First-principles data

TaCl5 adsorbed on monolayer MoS2 (freestanding), not dissociated, surface concentration 0.72E14 cm-2
functional: r2SCAN+rVV10
shortest nonbonded distance from adsorbate Ta to surface S: 3.74 Å
largest change in Ta-Cl bond length on adsorption: 0.037 Å